DFT results

Sc6CuGa2 [P-62m] / MS1 (remark: doubtful: the average over energy may be far from the value at the Fermi level itself, and can even change the other way) / electronic density of states near the Fermi level (within about 0.2 eV): 1.401 states/eV per atom
Ce4CuPt3In2 [Amm2] / PBEsol / electronic density of states near the Fermi level (within about 0.2 eV): 1.976 states/eV per atom / isotropic shear modulus μ (Hill approximation): 37.92 GPa / VRH-averaged elastic modulus E: 101.0 GPa / Voigt-Reuss-Hill Poisson ratio ν_VRH: 0.332 / vL (polycrystal): 3.730 km s⁻¹ / polycrystalline shear wave velocity: 1.870 km s⁻¹
SbInPAs [R3m] / SCAN / electronic density of states near the Fermi level (within about 0.2 eV): 0.146 states/eV per atom
K2MgCoH6 [P-3m1] / LDA / electronic density of states near the Fermi level (within about 0.2 eV): 0.245 states/eV per atom